Compound, Symmetry, Case, Functional, Remark, Result
In₂SnTi, "I4/mmm, tetragonal", -, r2SCAN, the magnetic order is undecided, magnetization M 0.0 Bohr magnetons per atom
F₇LaNb, "Pmmm, orthorhombic", -, r²SCAN+rVV10, -, ΔH_f -3.7 eV/atom
FeTa₂Te₆, "C2/m, monoclinic", -, r²SCAN+rVV10, -, maximum on-site magnetic moment 2.46 μ_B; μ_0M_s 0.09 T; Fermi-level spin polarization magnitude 7 %; energetic preference for ferromagnetism over the lowest-lying alternative ordering 4 meV per magnetic atom
BiO₆Ti₂, "P2₁2₁2, orthorhombic", -, r²SCAN+rVV10, -, volume 11 Å³/atom
Cr₂Si₂Y, "I4/mmm, tetragonal", "j: 0.5, double counting: fixed, bands: pbesol, kelvin: 600", "PBEsol+DMFT at 600 K with J = 0.5 eV and a fixed double counting, paramagnetic", -, DMFT-calculated electronic gap of the paramagnet 0.0 eV; m*/m_band (DMFT) 1.87; γ_DMFT per f.u. 40.1 mJ/(mol K²); maximum single-axis long-lived local moment of the paramagnetic phase from DMFT 0.94 μ_B; max. local √⟨m_z²⟩ (DMFT) 2.11 μ_B
SiTi₈, "R32, rhombohedral", -, r2SCAN, -, ρ 4.54 g/cm^3; formation energy with respect to competing phases 105 meV atom⁻¹; atomisation energy per atom 4.82 eV/atom; density of states at the Fermi energy 0.66 per eV per atom
CdCo₂NbP₃, "Pm, monoclinic", -, r²SCAN+rVV10, -, ρ 6.62 g/cm^3; formation energy with respect to competing phases 260 meV atom⁻¹; atomisation energy per atom 4.47 eV/atom
Au₆Cs₅, "P4/mmm, tetragonal", (112) slab, r2SCAN, -, surface energy per unit area 0.2 J/m2
Ag₂Cs₂PaTe₄, "C222, orthorhombic", -, r²SCAN+rVV10, -, calculated band-gap energy 0.9 eV
TlRuO3, P-31c, -, r2SCAN, -, shear modulus 20 GPa; Young's modulus 49 GPa
HLu₂Se, "P4/nmm, tetragonal", -, r2SCAN, -, ΔH_f -1.1 eV/atom
Ba₃BiCsPb, "Pmc2₁, orthorhombic", -, r²SCAN+rVV10, -, magnetization M 0.0 Bohr magnetons per atom
Re3Tc5OsGe, Pm, -, "a learned potential, at 300 K with vibrations, on a structure that the potential relaxed and DFT didn't", -, MLIP atomic volume at room temperature with phonon contributions 14.32 Å³/atom
Cu₂MgSiTe₄, "I4̄2m, tetragonal", -, r²SCAN+rVV10, -, volume 27 Å³/atom
Mg₄Mn₃NiO₈, "C2/m, monoclinic", -, r²SCAN+U, -, volume 10 Å³/atom
CuCoF3, C2/m, -, r²SCAN+U, -, maximum on-site magnetic moment 2.63 μ_B; μ_0M_s 0.00 T; energetic preference for ferromagnetism over the lowest-lying alternative ordering -24 meV per magnetic atom
Co2Ni6Cu2H5, P-3m1, -, PBEsol, -, bulk modulus 212 GPa
CsKSe, "Pnma, orthorhombic", -, r2SCAN, -, ΔH_f -1.3 eV/atom
Zn3MoO5, P3, -, r2SCAN, -, ΔH_f -1.7 eV/atom
AgC₁₂La₂₀Mn₈Sb₇, "Fm3̄m, cubic", -, PBEsol, -, bulk modulus 73 GPa
Na₄O₅W, "C2/m, monoclinic", -, r2SCAN, -, bulk modulus 70 GPa
Ir₅SiTa₂, "Cmc2₁, orthorhombic", -, r2SCAN, -, volume 15 Å³/atom
Au2Sn2O3, Pmn21, -, r²SCAN+rVV10, -, volume 15 Å³/atom
Te₆TiZn₂Zr, "Pm, monoclinic", no spin, r²SCAN+rVV10, -, ρ 6.02 g/cm^3; atomisation energy per atom 3.66 eV/atom; density of states at the Fermi energy 0.167 per eV per atom
Ge₃La₃Sc, "P6̄2m, hexagonal", -, r2SCAN, -, ΔH_f -0.7 eV/atom
NbMn2Ga5, P4/mmm, -, r2SCAN, -, ρ 7.76 g/cm^3; formation energy with respect to competing phases 45 meV atom⁻¹; atomisation energy per atom 3.63 eV/atom; density of states at the Fermi energy 0.35 per eV per atom
Sr₃Te₅W, "Pmmm, orthorhombic", -, r2SCAN, the magnetic order is undecided, maximum on-site magnetic moment 1.73 μ_B; μ_0M_s 0.00 T; Fermi-level spin polarization magnitude 0.00 %; energetic preference for ferromagnetism over the lowest-lying alternative ordering -3 meV per magnetic atom
MgPo, "F4̄3m, cubic", -, r2SCAN, -, magnetization M 0.0 Bohr magnetons per atom
BeFeMo, "Imma, orthorhombic", -, r2SCAN, -, ρ 7.74 g/cm^3; formation energy with respect to competing phases 79 meV atom⁻¹; atomisation energy per atom 4.79 eV/atom; density of states at the Fermi energy 0.51 per eV per atom
NiPdSi, "Pnma, orthorhombic", reaction: release_Ni, the RPA on a reaction (on r²SCAN's orbitals), -, energy to give off solid Ni by the RPA 0.69 eV per Ni atom
AlO₄Os, "P2₁/c, monoclinic", -, r2SCAN, -, ΔH_f -2.0 eV/atom
Ga₂O₅Ta, "P2₁/c, monoclinic", -, r2SCAN, -, volume 12 Å³/atom